DFT results

compound, space group, case, functional, E_vac − EF [eV], measured
VReSi4, -, "(100) slab, approximately 8 Å in thickness, {001}-oriented in the parent tetragonal frame, gallium in place of the outermost silicon", DFT (PBEsol), 3.7, -
face-centered cubic titanium(001), -, 6.1-Å-thick slab, revPBE, 3.8, "Ti (P63/mmc): work function 4.1 eV (polycrystal, preferred literature value)"
CaSi2, -, "(11-20) film, about 12 Å thick, with Ba for the outermost Ca", DFT (PBEsol), 3.0, -
Hf5Zr, P-6m2, "(11-20) surface, 9.5 Å film", vdW-DF-cx, 2.7, -
thallium(I) oxide, -, "N_O defect in a sheet, 25% N doping", DFT (PBEsol), 4.6, -
tin, -, "(100) slab, roughly 9 Å in thickness, outermost Sn sites occupied by Ge", DFT (PBEsol), 4.4, -
yttrium monochloride, R-3m, "ultrathin sheet, layer count 2", DFT-LDA, 5.0, -
ZrNi, -, "(001) slab, roughly 8 Å in thickness, outermost Ni sites occupied by Al", DFT (PBE), 4.2, -